First-principles data

crystal	symmetry	theory	remark	formation energy [eV per atom]	experiment
dinickel silicide	Fm-3m, no. 225	SCAN+rVV10	-	-0.41	Ni2Si (anti-PbCl2 type, low-temperature form, Pnma): formation enthalpy = -132 kJ/mol (298 K)
Li2ScTlS2Se2	P1, no. 1	DFT-LDA	doubtful: it includes the strain energy of another functional's geometry	-1.08	-